DFT results

BEEF-vdW run on CoPdSi in No. 129 finished: electronic DOS in a window of about ±0.4 eV centered on the Fermi energy = 0.865 states/eV per atom
r²SCAN run on CrGe2 in P6222 finished: mass per unit volume = 8.024 g/cm^3, average distance from each atom to its closest neighbor = 2.564 Å, a = 4.640 Å, c = 6.568 Å, Ge-site bond length averaged over the 10 nearest neighbours = 2.635 Å
r²SCAN run on Ag2GeSe2Te in No. 44 finished: mass per unit volume = 5.746 g/cm^3, average distance from each atom to its closest neighbor = 2.498 Å, a = 4.231 Å, b lattice parameter = 12.47 Å, c = 6.285 Å, Ag-site bond length averaged over the 4 nearest neighbours = 2.676 Å
PBEsol run on Au3Sn6BiSb2 in No. 12 finished: calculated E_gap = 0.00 eV
r²SCAN run on CdO in Fm-3m, -2.4% uniaxial strain along [001] finished: mass per unit volume = 8.239 g/cm^3, average distance from each atom to its closest neighbor = 2.296 Å, minimum first-shell distance around Cd = 2.296 Å, d_max from Cd to its first coordination shell = 2.374 Å, average transverse strain = 0.883 %; vs measured: unstrained CdO (Fm-3m): density = 8.15 g/cm³ (293 K, crystalline)
N12 run on Sc3Hf2ZrIr6 in C2/m finished: electronic DOS in a window of about ±0.4 eV centered on the Fermi energy = 0.581 states/eV per atom
r²SCAN run on Pd2PtSe6 in No. 148 (remark: doubtful: it includes the strain energy of another functional's geometry) finished: PdSe2–PtSe2 mixing energy (P-3m1 endmembers as reference) = 5.706 meV atom⁻¹
PET-OMAD-S (machine-learned potential) run on ordered Ba0.5Ca0.5SnTe2 in No. 10 finished: enthalpy of formation = -0.93 eV/atom